[Hg(C₃H₄N₂)(H₂O)₅]²⁺ in aqueous solution, distorted octahedral, singlet, ligand bound by 1 ring N, protonated at ring N; ligand, in any protonation state: imidazole by ωB97M-V/SMD//B3LYP-D4 with no outer waters → intrinsic atomic orbital partial charge on mercury 1.47 e, intrinsic atomic orbital charge on the imidazole ligand 0.25 e, average H2O ligand charge (IAO) 0.06 e, maximum hydrogen IAO charge 0.441 e